Calculated properties

r2SCAN+U run on Mg7SnMo16O32 (I-42m) finished: cell volume per atom = 12.3 Å³ per atom